Formula  Space group  System  Theory  Net p spin on the atom (in its PAW sphere) [electrons]
alpha-quartz SiO2  P3221  Ge on Si's site next to interstitial O, charge -1, spin 1/2, about C1 symmetry, nucleus: O with 2 Si at 1.59 to 1.62 Å, 4.49 Å from the atom with the most spin  HSE06 hybrid DFT  0.010